rev-vdW-DF2 predicts that the reaction Al(Me-amd)(CH3)2* → Al(CH3)2* + Me-amd* on Ru(10-11) (Me-amd: N,N'-dimethylacetamidinate) (remark: this method puts whole depositions too far uphill) has a reaction energy for separately adsorbed reactants and products of -0.25 eV.

HSE06 gives a N atom occupying an O lattice site in wurtzite ZnO (in its lowest form at each charge) (remark: not checked against measurements) a ΔE^f (q = 0, hydrostatic, ΔV/V0 = -1.5%) of 14 meV, a ΔE^f (q = 0, hydrostatic, ΔV/V0 = +1.5%) of -22 meV, a strain-induced shift in formation energy under -2% in-plane biaxial strain on (001), charge state q = 0 of -17 meV, a strain-induced shift in formation energy under +2% in-plane biaxial strain on (001), charge state q = 0 of -107 meV, an E_form(ε = -1%) − E_form(ε = 0), uniaxial σ ∥ [100], q = 0, lowest-energy orientation of -7 meV and an E_form(ε = +1%) − E_form(ε = 0), uniaxial σ ∥ [100], q = 0, lowest-energy orientation of -20 meV.

ωB97M-V/SMD//B3LYP-D4 gives the second intermediate in the aqueous cleavage of the In-P bond of In(OH)2(H2O)-PH2 (a cluster model of InP) by acetic acid (3 further explicit waters, etchant at 1 mol/L, a path on which the metal first binds the new group; at this point: with the bond whole and a new group other than water on the metal) a Wiberg index of the scissile In–P bond to the leaving group of 0.47, an intrinsic atomic orbital partial charge on the central indium atom of 1.44 e and a partial charge on the leaving phosphorus from intrinsic atomic orbital analysis of 0.21 e.

rev-vdW-DF2//r2SCAN+rVV10 predicts that the reaction GeCl2(g) → GeCl2* (addition to dangling bonds; the Ge atom bridges the two sites) at the two atoms of one dimer (bare Si and bare Si) on otherwise H-terminated Si(001)-(2×1) (2.36 nm² cell) (remark: r2SCAN+rVV10 missed its lab check on barriers; a barrierless path may exist; a lower path may exist) has a ΔE‡ (from the adsorbed state) of 1.25 eV, a transition-state energy relative to the separated reactants of -0.85 eV and a reverse reaction barrier of 0.64 eV.

r2SCAN+rVV10 predicts that WCp2H2 adsorbed on α-cristobalite SiO2(101) with 4.9 single silanols per nm² (coverage 0.61 per nm², intact) (remark: this method missed its lab check) has an Ead (negative values indicate attraction to the surface) of -1.10 eV.

DD-r2SCAN gives a C atom occupying an O lattice site in monoclinic HfZrO4 (Pc) (an ordered alloy, in its lowest form at each charge) (remark: not checked against measurements) a lowest of the three principal elastic dipole components, charge +2, Fermi level pinned to the VBM (positive = lattice dilation) of 2.7 eV, an elastic dipole P_mid (intermediate eigenvalue, positive for outward expansion of the crystal), charge +2, EF = VBM of 6.0 eV and a largest principal elastic dipole component, q = +2, Fermi level referenced to and set at the VBM (positive sign for lattice dilation) of 12.2 eV.

HSE06 gives a vacancy of O in beta-Ga2O3 (C2/m) (on the O site with 3 Ga neighbours at a mean 1.91 Å, net spin 0 μB at charge +2 and 1 μB at charge +1, in a metastable form at charge +2) (remark: one charge is never the lowest (negative U); one vibration describes it poorly; such values missed their lab check) a Huang–Rhys S of the final charge state +2 after a vertical transition at the geometry of charge state +1 of 96, an effective harmonic phonon energy of the q = +2 potential energy curve in the +2/+1 configuration coordinate diagram of 17 meV and an effective harmonic phonon energy of the q = +1 potential energy curve in the +2/+1 configuration coordinate diagram of 22 meV.

optB88-vdW//rev-vdW-DF2 predicts that the NH(ads) layer on ScSi(010) (Sc/Si-term., c < a < b) (1.16 nm² cell) (remark: not checked against measurements; the surface itself rearranges) has an E_f per adsorbate at 8.6 nm⁻² (average, referenced to NH3(g) and H2(g)) of -0.73 eV and an E_f per adsorbate at 10.3 nm⁻² (average, referenced to NH3(g) and H2(g)) of -0.76 eV.

harmonic transition-state theory on RPBE//rev-vdW-DF2 gives the reaction Co(CO)3(NO)* → Co(CO)3* + NO* on Si-terminated CoSi2(111) precovered with 3.6 CO per nm² (1.12 nm² cell) (remark: the path may rise further; only an estimate, as no saddle converged; may be too fast, as any rise to the separated fragments isn't counted; the reactant is unbound in this method, so this means little) a log10 of the forward rate constant in s⁻¹ at 200 °C of -4.2, a log10 of the forward rate constant in s⁻¹ at 300 °C of -1.6 and a log10 of the forward rate constant in s⁻¹ at 400 °C of 0.2.

r2SCAN+rVV10 predicts that polar orthorhombic (Pca21) ZrO2 with Sr on 3.12% of the cation sites and compensating vacancies on 1.56% of the O sites ((111) film at +3% biaxial strain, one quasi-random Zr31SrO63 cell) has a density (ρ) of 5.780 g/cm³ and an effective polar vibrational mode frequency of 249 cm^-1.

LDA gives tetragonal (P42/nmc) Hf0.5Zr0.5O2 with Mg on 3.12% of the cation sites and compensating vacancies on 1.56% of the O sites (clamped to the polar phase's (111) plane at -2% biaxial strain, in its own lowest orientation, one quasi-random Zr16Hf15MgO63 cell) (remark: not checked against measurements; the tetragonal cell is distorted, and is tetragonal only on average) a pseudocubic lattice parameter, shortest axis of 5.018 Å, a middle pseudocubic lattice parameter of 5.023 Å and a max(apc, bpc, cpc) of 5.128 Å.

ωB97X-D3(BJ) gives gaseous Ta(NH2)2⁻ (triplet, anion of: diamidotantalum) a stockholder (Hirshfeld) charge on Ta of -0.38 e, a Hirshfeld charge on each NH2 ligand of -0.31 e, a Hirshfeld Nα − Nβ for the Ta atom of 2.00 and a Hirshfeld spin population ρs of each NH₂ ligand of 0.00.

PBE0-D3(BJ)//ωB97X-D3(BJ) gives the gas-phase reaction CH3C(O)OH + Si(OH)(OSiH3)3 → H2O + Si(OSiH3)3(OC(O)(CH3)) (second reactant: a molecular model of a lone silanol; surface modeled: silica) (remark: not checked against measurements) a ΔHr(T = 298 K) of 0.4 kJ/mol.

LDA predicts that polar Pca2₁ HfO2 containing La on 18.8% of cation sites together with compensating O-site vacancies on 4.69% of O sites (stress-free, one quasi-random Hf26La6O61 cell, single domain, axis 1 the long one and 3 along the polarization as counted from fluorite) (remark: not checked against measurements; the polar phase is strongly distorted) has a stiffness coefficient C11 of 335 GPa, a stiffness coefficient C22 of 357 GPa, a stiffness coefficient C33 of 348 GPa, a stiffness coefficient C23 of 138 GPa, a stiffness coefficient C13 of 120 GPa and a stiffness coefficient C12 of 136 GPa.

r2SCAN on r2SCAN+rVV10 geometries gives an m-ZrO2 (111) slab in vacuum (P21/c, 5 cation layers) (with 3 H2O taken up on each face per 49 Å² cell) (remark: not checked against measurements; sensitive to the arrangement of H) an unsigned vacuum potential jump ΔV_vac between opposite faces of 0.00 eV.

r2SCAN-D4//ωB97X-D3(BJ) predicts that the reactant complex of the gas-phase reaction Hf(CH3O)3Cp + B(OH)(OSiH3)2 → Hf(OB(OSiH3)2)(CH3O)3 + CpH (singlet; second reactant: a molecular model of boron's hydroxyl; surface modeled: silica) (remark: not checked against measurements) has an enthalpy minus the summed enthalpies of the isolated reactants, all at 298 K of -75.7 kJ/mol.

HSE06 on r2SCAN geometries predicts that an O atom (neighbours Zn at 1.97 Å (which has 4 O), In at 2.15 Å (5 O), In at 2.19 Å (5 O), In at 2.34 Å (6 O); 2.63 Å from the defect) at an O vacancy holding two H (charge +1; as two H on metals; the missing O was bonded to 4 In and 1 Zn; nearest metals Zn at 1.9 Å, In at 2.4 Å, In at 2.6 Å, In at 2.8 Å and In at 2.8 Å) in amorphous In-Zn mixed oxide with a molar In-to-Zn ratio of 5:1 (remark: a learned potential made the glass; the structure isn't a minimum in HSE06; this form is never the stable one in HSE06) has a s-like net spin within the atom's PAW radius of 0.002 electrons and a p contribution to the atom's net spin in its projector augmented-wave (PAW) sphere of 0.056 electrons.

ωB97M-V/SMD//B3LYP-D4 gives the aqueous scission of the gallium–oxygen bond in Ga(OH)F(H2O)-OGa(OH)2(H2O) (a molecular model for Ga2O3) by HF in the presence of H3O⁺ (3 further explicit waters, etchant at 1 mol/L, its parts already together, a path on which the metal first binds the new group) (remark: this method missed its lab check; includes the metal's uptake of water; the metal may hold too few waters; forms with a further bridge, which can be much lower, were left out) a relative Gibbs energy of the pre-reactive complex (25 °C, separated reactants as zero) of -40.7 kJ/mol, a Gibbs free energy change at 25 °C from the separated reactants to transition state 1 (Ga-F bond-forming step) of -24.4 kJ/mol, a Gibbs free energy change from the separated reactants to the bond-intact intermediate bearing a new non-water ligand on the metal center at 25 °C of -76.2 kJ/mol, a relative Gibbs energy of TS2 (Ga-O cleavage and H transfer, 25 °C, separated reactants = 0) of -29.1 kJ/mol and a product-complex free energy at 25 °C, referenced to the free reactants of -41.4 kJ/mol.

rev-vdW-DF2 on r2SCAN+rVV10 geometries predicts that the reaction Si-O + H2O → Si-OH + H-O of one molecule with one Si-O bond in organosilicate glass (SiCOH) with CH2 as a quarter of its bridges (modelled as Si32C16O48H32) (at one 1.63 Å bond picked for a low transition state, with the attacked Si bonded to 3 O and 1 C, and the leaving O to 2 Si at an angle of 138° to the bond) (remark: the same calculation in r2SCAN+rVV10 missed its lab check on reaction energies; the glass is a bond-switching model) has an energy of the product minus that of the free molecule plus the empty glass of -0.15 eV.

PBE0-D3(BJ)//ωB97X-D3(BJ) predicts that the gas-phase dissociative ionization e⁻ + SiMe3(OAc) → SiMe2(OAc) + CH3⁺ + 2 e⁻ (remark: not checked against measurements) has a thermodynamic threshold energy at 0 K of 13.80 eV.

RPBE//rev-vdW-DF2 gives loss of one I atom from adsorbed SiI3N(CH3)2 to the surface, forming SiI2N(CH3)2* and I*, on Si-terminated NbSi2(10-12) (remark: further bonds break past the saddle) an apparent activation energy relative to the gas-phase reactant of 0.66 eV.

B2GP-PLYP-D3(BJ)//ωB97X-D3(BJ) gives the gas-phase dissociative electron attachment e⁻ + Si(GeH3)Cl3 → SiCl3 + GeH3⁻ (remark: not checked against measurements) a thermodynamic threshold energy at 0 K of 1.67 eV.

LAK on r2SCAN geometries gives an O atom (bonded to 2 Ga and 1 Zn; 3.06 Å from the defect) at interstitial H (charge -1; as a hydroxyl; nearest metals Zn at 2.2 Å, In at 2.5 Å, In at 2.6 Å, Ga at 2.7 Å and Zn at 2.7 Å) in amorphous indium gallium zinc oxide with an atomic ratio of In:Ga:Zn = 2:2:1 (remark: such values missed their lab check; a learned potential made the glass; metals trap two of the electrons, and in HSE06 such forms are almost never as stable as charge +1; includes a lasting rearrangement of the glass) a nuclear quadrupole coupling constant C_Q of ¹⁷O of 4.52 MHz.

r2SCAN gives an O atom (bonded to 2 Ga and 2 Zn; 3.39 Å from the defect) at interstitial H (charge -1; as a hydroxyl; nearest metals Ga at 2.4 Å, Zn at 2.5 Å, Zn at 2.6 Å, In at 2.7 Å and In at 2.8 Å) in a-InGaZnO4 cooled at a rate of 3 × 10¹² K/s (remark: such values missed their lab check; a learned potential made the glass; metals trap two of the electrons, and in HSE06 such forms are almost never as stable as charge +1; includes a lasting rearrangement of the glass) a nuclear quadrupole coupling constant C_Q of ¹⁷O of 2.57 MHz and an electric-field-gradient (EFG) asymmetry η of 0.54.